DFT-r2SCAN gives MoCr₄Ir (F-43m) a best other order less best altermagnet of 1.1 meV per magnetic atom. DFT-r2SCAN gives CoRh4Ga3 (Pmmm) a states at the Fermi level of 0.29 per eV per atom. r²SCAN+rVV10 predicts that TlHgPS₄ (P2₁/m) has a field gradient's asymmetry (Tl) of 0.14, a field gradient Vzz (Hg) of -30.0 ×10²¹ V/m², a field gradient's asymmetry (Hg) of 0.67, a quadrupole coupling size (Hg) of 280 MHz and a highest NQR line (Hg) of 150 MHz. DFT-r2SCAN predicts that MnFeAl (I4mm) has a Curie Weiss temperature of 671 K. DFT-r2SCAN gives Sc4Ni3Au (R-3m) a field gradient Vzz (Au) of -3.27 ×10²¹ V/m², a field gradient's asymmetry (Au) of 0.00, a quadrupole coupling size (Au) of 43.2 MHz and a highest NQR line (Au) of 21.6 MHz. DFT-r2SCAN gives DyHg2 (P6/mmm) a field gradient Vzz (Hg) of 32.9 ×10²¹ V/m², a field gradient's asymmetry (Hg) of 0.00, a quadrupole coupling size (Hg) of 308 MHz and a highest NQR line (Hg) of 154 MHz. r²SCAN + spin-orbit coupling gives NaLaEuF6 (P3) an orbital moments (spins along c, Eu) of -0.027 μB and an orbital moments (spins along a, Eu) of -0.032 μB. DFT-r2SCAN gives CaTiPt (P4/nmm) a field gradient Vzz (Pt) of -17.5 ×10²¹ V/m² and a field gradient's asymmetry (Pt) of 0.00. r²SCAN + spin-orbit coupling gives Sr₂MgIrO₆ (I4/m) an orbital moments (spins along [0.02 0.03 1], Ir) of -0.027 μB and an orbital moments (spins along [1 −0.90 0.01], Ir) of -0.030 μB. r²SCAN + spin-orbit coupling gives conduction-band electrons in ZrAs₂ (Pnma) (remark: The undoped crystal's own electrons and holes change the coefficient by 10 μV/K or more up to 10²¹ per cm³ at 300 K, up to 10²¹ at 600 K and up to 10²¹ at 900 K, and the second set's often at heavier doping and lower temperature too. Those values hang on the overlap, and on giving electrons and holes the same relaxation time. r2SCAN can close a real gap. HSE06 gives these bands no gap) a highest power factor over relaxation time (300 K) of 2.2 ×10¹⁰ W/(m K² s). DFT-r2SCAN predicts that Hf₂ZrIrAu₂Ga₃ (Amm2) has a field gradient Vzz (Ir) of -6.60 ×10²¹ V/m², a field gradient's asymmetry (Ir) of 0.20, a quadrupole coupling size (Ir) of 130 MHz and a highest NQR line (Ir) of 65.5 MHz. DFT-HSE06 gives conduction-band electrons in antiperovskite Sm₃AlC a Seebeck coefficient at 300 K (doping 1e+18 per cm³) of 3 μV/K, a Seebeck coefficient at 300 K (doping 1e+19 per cm³) of 0 μV/K, a Seebeck coefficient at 300 K (doping 1e+20 per cm³) of -30 μV/K and a Seebeck coefficient at 300 K (doping 1e+21 per cm³) of -41 μV/K. DFT-r2SCAN predicts that Y₃Au₂In₄ (C2/m) has a field gradient Vzz (Au) of 29.8 ×10²¹ V/m², a field gradient's asymmetry (Au) of 0.29, a quadrupole coupling size (Au) of 394 MHz and a highest NQR line (Au) of 200 MHz. r²SCAN with HSE06 band edges predicts that Mn_Hf in ordered Hf₀.₇₅Zr₀.₂₅O₂ (P-1) (Wyck. 2i, x/a = 0.22, y/b = 0.21, z/c = 0.98) (remark: further charges may be stable) has an emission width at 300 K (electron capture at charge 0) of 0.73 eV. DFT-r2SCAN gives ScIrZn₂ (I4/mmm) a quadrupole coupling size (Ir) of 31.3 MHz and a highest NQR line (Ir) of 15.6 MHz. r²SCAN + spin-orbit coupling gives KCrAlH₆ (P-6m2) an orbital moments (spins along c, Cr) of 0.005 μB, an orbital moments (spins along c, Al) of -0.002 μB and an orbital moments (spins along a, Al) of -0.001 μB. r²SCAN+U with HSE06's shift gives amorphous (HfO₂)₀.₅₆₅(SiO₂)₀.₂₅₉(Al₂O₃)₀.₁₂₄(La₂O₃)₀.₀₅₃ (remark: a learned potential made the glass) a computed Tauc gap of 5.859 eV and a refractive index at 633 nm of 1.877. DFT-r2SCAN predicts that gold-197 Mössbauer spectra of AuIrS₂ (P2/c) has a quadrupole splitting (Au) of -4.16 mm/s, a field gradient Vzz (Au) of -39.0 ×10²¹ V/m² and a field gradient's asymmetry (Au) of 0.20. DFT-r2SCAN predicts that the 193Ir Mössbauer spectrum of BaIrSi (Cmce) has a quadrupole splitting (Ir) of 4.92 mm/s, a field gradient Vzz (Ir) of 29.5 ×10²¹ V/m² and a field gradient's asymmetry (Ir) of 0.71. r²SCAN+rVV10 predicts that gold-197 Mössbauer spectra of Ba₈Au₃Zn (R-3m) has a quadrupole splitting (Au) of -0.46 mm/s, a field gradient Vzz (Au) of -4.22 ×10²¹ V/m² and a field gradient's asymmetry (Au) of 0.39. r²SCAN with HSE06 band edges predicts that V on Nb's site in Sr2DyNbO6 (P21/c) (in the growth that favours it most) (remark: further charges may be stable) has a formation energy with Fermi level in mid gap of 1.30 eV. DFT-r2SCAN predicts that antimony-121 Mössbauer spectra of Sr₅Ni₂Sb (I4/mcm) has a field gradient Vzz (Sb) of 4.78 ×10²¹ V/m². DFT-r2SCAN gives ThOs₄As₁₂ (Im-3) (calculated at 300 K) a lattice thermal conductivity of 5.1 W/(m K), a lattice thermal conductivity in 100 nm grains of 3.5 W/(m K) and a lattice thermal diffusivity of 2.4 mm²/s. r²SCAN + spin-orbit coupling predicts that Rb₂MnBr₄ (I4/mmm) has an orbital moments (spins along [110], Mn) of 0.014 μB and an orbital moments (spins along [1 −1 0], Mn) of 0.014 μB. r²SCAN+rVV10 predicts that the 193Ir Mössbauer spectrum of La4IrTe3 (P2/c) has a quadrupole splitting (Ir) of 5.57 mm/s, a field gradient Vzz (Ir) of 36.0 ×10²¹ V/m² and a field gradient's asymmetry (Ir) of 0.13. DFT-r2SCAN predicts that the a-Sc₀.₇Hf₀.₃O₁.₆₅/GaN interface (remark: a learned potential made the glass) has an insulator density of 5.590 g/cm³ and an insulator's optical permittivity of 4.189. r²SCAN + spin-orbit coupling predicts that KMn(SO₄)₂ (P-1) has an orbital moments (spins along [−0.76 1 0.53], Mn) of -0.025 μB and an orbital moments (spins along [1 0.84 −0.29], Mn) of -0.004 μB. DFT-r2SCAN predicts that Sc₆IrO₁₂ (R-3) has a quadrupole coupling size (Ir) of 162 MHz and a highest NQR line (Ir) of 80.9 MHz. DFT-r2SCAN predicts that Ca₅Ge₂As (I4/mcm) has a nearest neighbours (Ge–Ge) of 2.60 Å, a nearest neighbours (Ca–Ge) of 3.06 Å and a nearest neighbours (Ca–As) of 3.23 Å. HSE06 + spin-orbit coupling gives electrons in beta-InSe (P63/mmc) a highest power factor over relaxation time (with a coefficient of at least 100 microvolt per K, 600 K) of 3.9 ×10¹⁰ W/(m K² s) and a highest power factor over relaxation time (with a coefficient of at least 100 microvolt per K, 900 K) of 8.3 ×10¹⁰ W/(m K² s). r²SCAN with HSE06 band edges gives Pm_In in In₄Sn₃O₁₂ (P1) (lattice site 1a (0 0 0), growth environment most favourable for its incorporation) (remark: further charges may be stable) a formation energy with Fermi level in mid gap of 0.86 eV. r²SCAN + spin-orbit coupling gives tetragonal Pt₂MnGa an orbital moments (spins along c, Pt) of 0.039 μB, an orbital moments (spins along c, Mn) of 0.045 μB, an orbital moments (spins along c, Ga) of 0.001 μB, an orbital moments (spins along a, Pt) of 0.023 μB, an orbital moments (spins along a, Mn) of 0.028 μB and an orbital moments (spins along a, Ga) of -0.002 μB.